Calculated properties

r²SCAN on HSE06 geometries gives Sn on Ga's site next to a vacancy of Ga in wurtzite GaN (space group P63mc) (charge 0, spin 1, about Cs symmetry, nucleus: Sn with 4 N at 1.98 to 2.11 Å, part of the defect, 4.62 Å from the atom with the most spin) (remark: the isotropic part lacks core polarization) an isotropic ¹¹⁹Sn hyperfine coupling a of 22.8 MHz and an axial ¹¹⁹Sn hyperfine coupling b (A∥ = a + 2b) of -1.04 MHz.
DD-RSH-CAM gives a rhodium dopant on a lanthanum site (RhLa) in rhombohedral lanthanum aluminium oxide (space group R-3c) a distance from the Rh atom to its nearest neighbour, O (charge 0) of 1.89 Å, a displacement of the Rh atom from the lattice site (charge 0) of 1.00 Å, a distance from the Rh atom to its nearest neighbour, O (charge -1) of 2.11 Å, a displacement of the Rh atom from the lattice site (charge -1) of 0.88 Å, a distance from the Rh atom to its nearest neighbour, O (charge -2) of 2.33 Å and a displacement of the Rh atom from the lattice site (charge -2) of 0.53 Å.
r2SCAN predicts that W on Ta's site in rock-salt TaC (space group Fm-3m) (remark: not checked against measurements) has an isotropic principal value of the elastic dipole (positive if it expands the crystal) of -3.2 eV.
r²SCAN on HSE06 geometries gives Al on Ga's site next to Be on Ga's site in β-Ga2O3 (space group C2/m) (charge 0, spin 1/2, on the Ga site with 4 O at a mean 1.84 Å and the Ga site with 6 O at a mean 2.00 Å, about C1 symmetry, nucleus: O with 1 Be at 1.60 Å and 2 Ga at 1.83 to 1.94 Å, 2.7 Å from the atom with the most spin, the lower in isotropic coupling's size of 2 such) a quadrupole coupling eQVzz/h of ¹⁷O of 5.15 MHz and a net spin on the atom (in its Voronoi cell) of 0.039 electrons.
r²SCAN-D4//ωB97X-D3(BJ) gives the pre-reactive complex for the oxidative addition reaction W(CO)5 + PH3 → WH(PH2)(CO)5 in the gas phase (spin multiplicity 1) (remark: not checked against measurements) an enthalpy at 298 K relative to the separated reactants of -154.0 kJ/mol.
rev-vdW-DF2 gives atomic H on Al(CH3)-precovered (4.0 nm⁻²) Al/Rh-terminated RhAl(110) (in-plane cell area 1.01 nm²) (remark: this method missed its lab check on clean surfaces) a formation energy (against H2(g)) of -0.40 eV and a change in adsorption energy from the clean surface (positive if weaker) of 0.09 eV.
HSE06-D3//r²SCAN+rVV10 gives bare m-ZrO2(-111) with adsorbed SF4 (coverage 0.75 per nm², reacted: split into SF3 (on O and Zr) and F (on Zr), 1 S-F bond opened) (remark: not checked against measurements; other products may be lower) a reactive adsorption energy from the gas (negative if exothermic) of -2.97 eV.
r²SCAN+rVV10//rev-vdW-DF2 predicts that CO on Rh(100) (in-plane cell area 1.16 nm²) (remark: a forced packing, past saturation) has a mean adsorption energy per adsorbate (negative if bound) (15.5 per nm²) of -1.64 eV.
ωB97M-V/SMD//B3LYP-D4 predicts that the third intermediate in the aqueous cleavage of the Si-N bond of Si(CH3)(NH2)2-NHSiH3 (a cluster model of SiCN) by water (helped by NH3) (3 further explicit waters, etchant at 1 mol/L, associative path; at this point: adduct) has a Si-N Wiberg bond order (bond to the leaving group) of 0.42, an intrinsic atomic orbital charge on the central Si of 1.66 e, an intrinsic atomic orbital charge on the leaving N of -0.95 e and a Si-O Wiberg bond order (new bond) of 0.74.
PBE0-D3(BJ)//ωB97X-D3(BJ) predicts that the ligand redistribution NbHF4(g) + SiH4(g) → NbH2F3(g) + SiH3F(g) (remark: not checked against measurements) has a reaction enthalpy at 298 K of 53.4 kJ/mol.
r²SCAN molecular dynamics predicts that the recoil ejection of Mg from the surface of fluorinated MgO(111), with 13.1 bridging F per nm² (Mg kicked along the outward surface normal with 16.58 eV, bonded by 3 Mg-O and 3 Mg-F bonds, 0.96 Å beneath the topmost atom, 0.91 nm² supercell, T = 0 K, single trajectory) has a force pulling the Mg back (at 4.75 fs) of 3.32 eV/Å, a force pulling the Mg back (at 9.74 fs) of 1.48 eV/Å, a force pulling the Mg back (at 14.03 fs) of 1.44 eV/Å, a force pulling the Mg back (at 19.34 fs) of 3.76 eV/Å, a force pulling the Mg back (at 24.07 fs) of 4.89 eV/Å and a force pulling the Mg back (at 30.46 fs) of 4.81 eV/Å.
r2SCAN gives a single Ga interstitial in amorphous SiO2 containing one OH group for every six Si atoms (charge state 0, averaged over the lowest-energy site in each cell) (remark: not checked against measurements; the glass is a bond-switching model) a solution energy (against bulk Ga) of 1.71 eV and a solution energy (against a free Ga atom) of -1.12 eV.
ωB97X-D3(BJ) predicts that gaseous MoO2(CH3O)2 has a dipole moment of 3.34 D.
PBEsol predicts that the band of the N-H stretch of hydrogen-bonded NH2 bonded to Hf and Si (one mode per cell) at the reacting site before the step N-H* + N-HfCl3* → (N)2HfCl2* + HCl (earlier: HfCl4 binds at N-H and loses Cl as HCl) on β-Si3N4(0001) with NH2 and NH coverages of 6.0 and 6.0 nm⁻² (in-plane cell area of 1.5 nm²) (remark: not checked against measurements; rough, from few k-points) has an infrared intensity (per cell, summed over both in-plane directions) of 180 km/mol.
harmonic transition-state theory on rev-vdW-DF2 predicts that C2H4* → CH2CH* + H* over the clean Al-terminated D023-ZrAl3(110) surface (remark: this method missed its lab check on barriers) has a log10 of the forward rate constant in s⁻¹ (200 °C) of 1.1, a log10 of the forward rate constant in s⁻¹ (300 °C) of 3.2, a log10 of the forward rate constant in s⁻¹ (400 °C) of 4.6, a log10 of the backward rate constant in s⁻¹ (300 °C, per site at unit coverages) of 4.4 and a log10 of the reaction probability per collision from the gas (300 °C) of -4.7.
r2SCAN predicts that a Zn atom (bonded to 4 O at 1.93 to 2.03 Å) (the higher in coupling of 2 such) in amorphous In-Zn-O with In:Zn = 2:1 (undefected host, quenched structure no. 4) (remark: such values missed their lab check; a learned potential made the glass; the sign means little, as η is near 1) has a quadrupole coupling C_Q of ⁶⁷Zn of 16.8 MHz and a field-gradient asymmetry η of 0.90.
HISS predicts that Re on In's site in bixbyite In2O3 (space group Ia-3) (on the In site with 6 O neighbours at a mean 2.18 Å, net spin 2 μB at charge +2 and 3 μB at charge +1, in a metastable form at charge +2) (remark: this method missed its lab check) has a transition level above valence band (+2/+1) of 2.11 eV and a transition level below conduction band (+2/+1) of 1.44 eV.
HSE06 gives near-interfacial C-site Si in the SiO2/4H-SiC(1-100) system (on the 4H-SiC side, 0.7 Å from interface 1, site with 4 Si nearest neighbors) (remark: one site in one model; includes a wider rearrangement of the stack; a charge may be bound only by the small cell; this method missed its lab check) an effective correlation energy U (charge +1) of 0.05 eV.
PBEsol on HSE06 geometries gives Re on Al's site in α-Al2O3 (space group R-3c) (charge +2, spin 1, about C1 symmetry, nucleus: Re with 6 O at 1.88 to 2.00 Å, part of the defect and with the most spin) (remark: transition-metal guests' couplings missed their lab check; the orbital term is left out, and may be large) an axial ¹⁸⁷Re hyperfine coupling b (A∥ = a + 2b) of 103 MHz.
r²SCAN+rVV10 predicts that the reaction OMe* → O* + CH3* (ligand's decomposition on a metal; following MeOH → OMe* + H) on bare Pt(111) (1.07 nm² cell) (remark: not checked against measurements; its electronic state is in doubt) has a reaction energy of -0.10 eV.
r2SCAN predicts that a Ga atom (bonded to 5 O; 3.70 Å from the defect) at interstitial H (charge -1; as a hydroxyl; nearest metals In at 2.1 Å, In at 2.4 Å, In at 2.4 Å, In at 2.7 Å and In at 2.8 Å) in amorphous In-Ga-O with In:Ga = 2:1 (remark: such values missed their lab check; a learned potential made the glass; the structure isn't a minimum in HSE06; it may ionize in a larger cell; metals trap two of the electrons, and in HSE06 such forms are almost never as stable as charge +1) has a quadrupole coupling C_Q of ⁷¹Ga of -26.7 MHz and a field-gradient asymmetry η of 0.47.
LAK with a full core hole on r²SCAN geometries predicts that an O atom (of a hydroxyl; neighbours Zn at 1.99 Å (which has 4 O), Zn at 2.03 Å (4 O), Zn at 2.12 Å (6 O); H at 0.986 Å; 0.99 Å from the defect) at interstitial H (charge +1; as a hydroxyl; nearest metals Zn at 2.3 Å, Zn at 2.4 Å, In at 2.5 Å, Zn at 2.5 Å and Zn at 2.6 Å) in amorphous In-Zn-O with In:Zn = 1:2 (broadening of 1 eV, energy axis shifted so the ZnO peak matches experiment) (remark: not checked against measurements; a learned potential made the glass) has a peak cross-section of the O K-edge absorption (the only peak) of 1.42 Mb.
r²SCAN+rVV10 on rescaled r²SCAN geometries gives one hydrogen atom captured by a single vacancy in elemental tantalum (Ta) (space group P42/mnm) (lowest-energy Ta site, H coordinated by 4 Ta) a binding energy of interstitial H to the vacancy (positive if they attract, without zero-point energy) of 0.24 eV and a binding energy of interstitial H to the vacancy (positive if they attract, with zero-point energy from r2SCAN) of 0.30 eV.
r²SCAN+rVV10 predicts that RuO4/Ti(0001), clean surface (non-dissociative adsorption, θ = 0.84 nm⁻²) (remark: partly dissociated, with a bond stretched by over 18%; the slab's magnetism is unchecked; the slab's magnetism is probably much exaggerated; at best metastable, as a reacted form is lower in r2SCAN+rVV10) has a deformation energy of the surface of 0.53 eV, a deformation energy of the adsorbate of 8.74 eV, an interaction energy of the deformed adsorbate and surface of -21.17 eV, a nonlocal dispersion term of the adsorption energy of -0.42 eV, a zero-point energy change on adsorption of -0.03 eV and a highest harmonic wavenumber of the adsorbate of 935 cm-1.
harmonic transition-state theory on RPBE//rev-vdW-DF2 gives the reaction Pt(CH3)2(CO)2* → Pt(CH2)(CH3)(CO)2* + H* on Si-terminated PtSi(011) (axes b < a < c) precovered with 3.8 CH3 per nm² (1.58 nm² cell) (remark: may be too fast, as any rise to the separated fragments isn't counted; the reactant is unbound in this method, so this means little) a log10 of the forward rate constant in s⁻¹ (200 °C) of -1.1, a log10 of the forward rate constant in s⁻¹ (300 °C) of 1.3 and a log10 of the forward rate constant in s⁻¹ (400 °C) of 3.0.
r²SCAN with a full core hole gives an O atom (neighbours Zn at 1.97 Å (which has 4 O), Zn at 2.03 Å (4 O), In at 2.08 Å (5 O), In at 2.15 Å (5 O)) in amorphous oxide with a metal composition of In:Ga:Zn = 1:1:2 (pristine, quenched model 8, 1 eV broadening, energies calibrated against the measured ZnO peak) (remark: not checked against measurements; a learned potential made the glass) a peak cross-section of the O K-edge absorption (1st of 3 peaks) of 0.78 Mb, a peak cross-section of the O K-edge absorption (2nd of 3 peaks) of 0.98 Mb and a peak cross-section of the O K-edge absorption (3rd of 3 peaks) of 0.45 Mb.
LAK on r²SCAN geometries gives Si-doped GaAlAs2 (P-4m2, 3.12% of As sites substituted, 6.8×10²⁰ cm⁻³) (ordered alloy, neutral dopants in a periodic supercell, undoped r2SCAN lattice parameters, without SOC) (remark: the same calculation in HSE06 missed its lab check) a rise of the absorption edge of 0.146 eV, an optical effective mass of the holes of 0.522 m_e and a unscreened plasma energy of 1.34 eV.
LAK on r²SCAN geometries predicts that an O atom (bonded to 3 Ga; to 3 Ga and 1 Zn without the defect; 2.56 Å from the defect) at an O vacancy holding one H (charge -1; as H on metal; the missing O was bonded to 1 In, 1 Ga and 1 Zn; nearest metals Ga at 1.7 Å, In at 2.0 Å, Zn at 2.2 Å, Ga at 3.2 Å and Ga at 3.7 Å) in amorphous oxide with a metal composition of In:Ga:Zn = 1:4:1 (remark: such values missed their lab check; a learned potential made the glass; metals trap two of the electrons, and in HSE06 such forms are almost never as stable as charge +1) has a quadrupole coupling C_Q of ¹⁷O of 4.03 MHz.
rev-vdW-DF2 predicts that Ni(tmeda)(C2H4)Cl adsorbed on Al-terminated Ni2Al3(10-11) (tmeda: tetramethylethylenediamine) (remark: some starts fell apart, so it may be short-lived) has a shortest bond from adsorbate Ni to surface Al of 2.34 Å, a shortest bond from adsorbate C to surface Al of 2.08 Å, a shortest bond from adsorbate Cl to surface Al of 2.31 Å, a Ni-C bond length within the adsorbate of 2.21 Å, a longest C-C bond length within the adsorbate of 1.55 Å and a Ni-N bond length within the adsorbate of 2.27 Å.
rev-vdW-DF2 predicts that the reaction Ni(CH2CHCH2)(Cp)* → Ni(cyclo[CCHCHCHCH])(CH2CHCH2)* + H* on Al/Ni-terminated NiAl(110) precovered with 12.8 Al per nm² (in-plane cell area 0.94 nm²) (remark: this method puts whole depositions too far uphill; the surface itself rearranges; an adsorbate's ring lies on the surface, and has nearly left its metal; an adsorbed state may be short-lived) has a reaction energy (each species adsorbed separately) of 0.01 eV.
B3LYP-D4/C-PCM gives the intermediate in the aqueous oxidation of the Si-Si bond of SiH(OSiH3)(SiH3)-SiH3 (a cluster model of silicon's native oxide) by H2O2 with HF (3 further explicit waters, etchant at 1 mol/L, its parts already together, multistep oxidation; at this point: adduct) a Si-Si distance (bond to the leaving group) of 2.363 Å.
HSE06 on HSE06+D3(BJ) geometries gives an O atom (bonded to 3 Hf at 1.97 to 2.20 Å; 2.1 Å from the defect's centre; 3.3 Å into the amorphous HfO2 from the interface) at an O vacancy (charge 0; 4.2 Å into the amorphous HfO2 from the interface) in a stack of a-HfO2 on monolayer MoS2 (remark: one small model of the interface) an intrinsic-atomic-orbital (IAO) charge of O (ground state) of -0.74 e.